Task: estimate the HSE06 result for F-decorated O vacancy near the interface of amorphous SiO2 on amorphous InGaZnO4 (1.2 Å from interface 2 on the amorphous InGaZnO4 side) (remark: one site in one model; not checked against measurements).
Answer: F dissociation energy to interstitial F 5.1 Å into a-InGaZnO4, E_F at the CBM of a-InGaZnO4 1.48 eV